gas-phase dissociation InCl3(py)⁻ → InCl2(py)⁻ (as loosely held pieces) + Cl, py: pyridine / ωB97M-V//ωB97X-D3(BJ) (remark: not checked against measurements) / dissociation energy at 0 K: 2.71 eV